C on Si's site with added F near the interface of SiO2 on the polar faces of 4H-SiC (5.8 Å into the 4H-SiC from interface 1, the Si face, (0001), of 4H-SiC against SiO2) was studied in HSE (remark: one site in one model; includes a wider rearrangement of the stack; not checked against measurements), where its E_bind(F) w.r.t. F_i 7.3 Å into 4H-SiC, positive if bound, EF at VBM(4H-SiC) equals 2.71 eV.